Q: What does r2SCAN meta-GGA give for NpNCl (P4/nmm) (face: (0 0 1))?
A: The share of the equilibrium shape on its main form of face is 73 %, the flatness of the equilibrium shape is 5.48, the elongation of the equilibrium shape is 1 and the share of the equilibrium shape on {001} is 73 %.

Q: What does r2SCAN meta-GGA give for HfGeTe (P4/nmm) (face: (0 0 1))?
A: The share of the equilibrium shape on its main form of face is 87 %, the elongation of the equilibrium shape is 1 and the share of the equilibrium shape on {001} is 87 %.

Task: estimate the r2SCAN meta-GGA result for Ba2Ca2Ti2O7(O2) (Pc).
Answer: share of the equilibrium shape on its main form of face 52 %